DFT results

## Pb3Cd2Se5 (lead cadmium selenide) in C2/m, (0 1 0) surface, 12.0 Å slab
PBEsol results
IP: 4.61 eV

## GeSb2Te4, isolated sheet
PBEsol results
remark: doubtful
IP: 4.52 eV

## Li3As (lithium arsenide) in Fm-3m, (1 1 0) surface, 15.2 Å slab
PBE+D3(BJ) results
IP: 3.96 eV

## AlPO4 in I-4, (100) surface, 7.6 Å film
PBEsol results
IP: 8.46 eV

## NaGaSe2 (sodium gallium selenide) in I4/mcm, (1 0 1) surface, 4.9 Å slab
PBE results
IP: 4.52 eV

## P, Sb on a lattice site in a sheet, in-plane strain εxx = εyy = +0.8%, 6.25% Sb
PBE+D3 results
remark: doubtful
IP: 4.85 eV

## (11-20)-oriented Ga4AlN3P2 surface in R3m, 6.8 Å slab
PBEsol results
IP: 5.31 eV

## SnBiSbTe4 in R3m, isolated sheet, 1 ML
r2SCAN+rVV10 results
remark: doubtful
IP: 5.09 eV